Compound & Symmetry & Case & Method & Remark & Mean electron mass [m_e] \\
\hline
HfSnTe4 & I-4 & +1.2% biaxial strain in the (001) plane & optB88-vdW & - & 0.64 \\
Hf1 O8 Si2 Sn1 & Imm2, #44 & -0.8% (001) biaxial strain & DFT-r2SCAN & - & 0.36 \\
Cl1 P1 Si1 & P1, #1 & uniaxial strain ∥ [001]: +1.6% & PBE+D3(BJ) & doubtful: it relaxed to a cell whose proportions differ from the given one's by over 8% & 0.85 \\
ordered Si0.5Ge2.5N4 & Pm, #6 & -0.75% (001) biaxial strain & DFT-PBEsol & - & 0.30 \\
C1 O4 Si1 & Imm2, #44 & - & DFT-PBEsol & - & 0.69 \\
ordered ZrS1.25Se0.75 & - & nanosheet, +1.6% equibiaxial in-plane strain & DFT-PBEsol & doubtful & 0.47 \\
Li2 Nb1 O6 Ta1 & R3, #146 & +2.25% (11-20) biaxial strain, out-of-plane dimension fixed & DFT-PBEsol & - & 1.03 \\
Hf1 O9 Pb3 Ti2 & P-3m1, #164 & - & DFT-PBEsol & - & 0.66 \\